{"formula": "CoPt2Cu2", "sg": "R3m", "xc": "PBEsol+DMFT", "largest screened d-shell local moment in the paramagnetic phase [Bohr magnetons]": 1.748, "largest instantaneous d-electron local moment [Bohr magnetons]": 1.926}
{"formula": "Mn2FePt3Ni6", "sg": "P4/mmm", "case": "Co substituting for Ni (next to 4 Mn, 4 Ni and 4 Pt), 1 in 24", "xc": "SOGGA", "near-Fermi-level density of states (DOS, window half-width ≈ 0.4 eV) [states/eV per atom]": 0.967, "electron spin polarization in an energy window around E_F [%]": -6.40, "total magnetic moment per cell [Bohr magnetons]": 58.93, "maximum local spin moment [Bohr magnetons]": 3.361}
{"formula": "(010)-oriented TiRh2 surface", "sg": "Pnma", "case": "8.2 Å film", "xc": "DFT-HSE06", "near-Fermi-level density of states (DOS, window half-width ≈ 0.2 eV) [states/eV per atom]": 0.455}
{"formula": "InAl4P5", "sg": "I-4", "xc": "rMS-RPBEl", "remark": "doubtful: it includes the strain energy of another functional's geometry", "heat of formation [eV per atom]": -0.57}
{"formula": "(100)-oriented GaAlAsSb surface", "sg": "Pmm2", "case": "10.5 Å film", "xc": "DFT-r2SCAN", "electron affinity χ [eV]": 4.16}
{"formula": "(010)-oriented Ti6CoCu5 surface", "sg": "Cmm2", "case": "19.4 Å film", "xc": "EAM (force field)", "surface formation energy [J/m²]": 1.51}
{"formula": "ZnIn2", "sg": "Fm-3m", "case": "indium-site germanium (Ge_In), 1 in 16", "xc": "r2SCAN+SOC", "remark": "doubtful", "near-Fermi-level density of states (DOS, window half-width ≈ 0.4 eV) [states/eV per atom]": 0.301}
{"formula": "Au2Zn3Sn2", "sg": "P63/mmc", "case": "tin-site indium (In_Sn), 1 in 12", "xc": "r2SCAN+SOC", "near-Fermi-level density of states (DOS, window half-width ≈ 0.4 eV) [states/eV per atom]": 0.290}